r2SCAN run on Cu5In in C2/m, -3% biaxial strain in the (001) plane (remark: doubtful: two programs disagree under PBEsol) finished: strain energy per atom = 20.27 meV per atom